Simulation summary

LuAgF4 (lutetium silver fluoride) (Cm) by hybrid DFT (HSE06) → calculated least direct gap 4.59 eV, density 7.76 g/cm³, energy above competing phases 14 meV/atom